near-interface Ga dangling bond (three N neighbours) with an extra Br, SiO2 on polar-face GaN, 0.7 Å into the GaN from its (0001) gallium-face interface with SiO2 (interface 1)
functional: HSE06
remark: one site in one model; the site was built around H, so may be tight; a lower structure may be missing; the passivant also bonds to other atoms; a nearby site is lower; a lower state of another sort isn't counted; not checked against measurements
bromine binding energy (positive when bound, relative to the free atom) for a charge-conserving reaction at q = +1: 0.46 eV